DFT results

transition-state theory on optB88-vdW//r²SCAN+rVV10 gives the reaction O-H* + Mo(PhEt)2 → O-Mo(PhEt)(PhEt·H)* (Mo(PhEt)2 = bis(ethylbenzene)molybdenum) on OH-terminated α-cristobalite SiO2(101) (single silanols, 4.9 OH/nm²) (1.63 nm² cell, gas at 10 Pa) (remark: r2SCAN+rVV10 missed its lab check on sticking probabilities; a lower path may exist) an Arrhenius activation energy of the surface reaction starting from the adsorbed state at 250 °C of 1.23 eV, a lg(k/s⁻¹) for the reaction starting from the adsorbed state, 250 °C of -0.1, a log10(k_−1/s⁻¹) for the reverse step at 250 °C of 4.0 and a log10 of the site-normalised forward rate (s⁻¹) at 250 °C, reverse step neglected of -3.5.
transition-state theory on rev-vdW-DF2//r²SCAN+rVV10 gives the reaction O-H* + HfCl4 → O-HfCl3* + HCl at a full inhibitor layer of 1,2-ethanedithiol (bound by ethanedithiol + OH* → C2H5S2* + H2O; 3.3 per nm²) on a-HfO2 with an OH site density of 6.7 sites/nm² (1.19 nm² cell, gas at 10 Pa) (remark: not checked against measurements; an unconfirmed saddle; one patch of a glass that a learned potential made; with estimated vibrations) a lg(k/s⁻¹) for the reaction starting from the adsorbed state, 250 °C of 1.1.
transition-state theory on r²SCAN+rVV10 predicts that the reaction [C6H5N]H* + InCp → [C6H5N]In* + CpH (InCp = (cyclopentadienyl)indium) at a full inhibitor layer of aniline (bound by aniline → C6H6N* + ½ H2; 4.5 per nm²), less one molecule per cell, on bare TiN(100) (1.78 nm² cell, gas at 10 Pa) (remark: not checked against measurements; with estimated vibrations) has a log10(k_−1/s⁻¹) for the reverse step at 250 °C of 5.9, an E_a,des of the gaseous product at 250 °C (Arrhenius) of 0.63 eV, a log10(ν_des / s⁻¹) of the gaseous product at 250 °C of 16.6, a decadic logarithm of the rate constant for release of the gaseous product from the surface in s⁻¹ at 250 °C of 10.5 and a log10 of the reactive uptake coefficient at 250 °C of -12.2.
transition-state theory on r²SCAN+rVV10 gives the reaction Ru(tmm)(CO)3 → Ru(tmm)(CO)2* + CO* (Ru(tmm)(CO)3 = tricarbonyl(trimethylenemethane)ruthenium) on Ru(0001)-(1×1)-H with H in fcc sites (1.01 nm² cell, gas at 10 Pa) (remark: this method missed its lab check on sticking probabilities; another reaction may be faster; the product can fall back, so it assumes a further step that takes 1 s) a log10 of the net rate per site in s⁻¹ at 150 °C, ignoring competing reactions of -11.7, a log10 of the net rate per site in s⁻¹ at 250 °C, ignoring competing reactions of -11.1, a log10 of the net rate per site in s⁻¹ at 350 °C, ignoring competing reactions of -11.5 and a log10 of the net rate per site in s⁻¹ at 450 °C, ignoring competing reactions of -11.8.
transition-state theory on optB88-vdW//r²SCAN+rVV10 predicts that bis(ethylcyclopentadienyl)ruthenium adsorbed on a full inhibitor layer of aniline (bound by aniline → C6H6N* + ½ H2; 3.5 per nm²), less one molecule per cell, on W(110) + (2×1)-O(3-fold hollow) at θ = 1/2 (1.70 nm² cell, gas at 10 Pa) (remark: not checked against measurements; with estimated vibrations) has a log10(θ) at adsorption-desorption equilibrium for the intact molecule, 250 °C, reactions ignored of -1.9.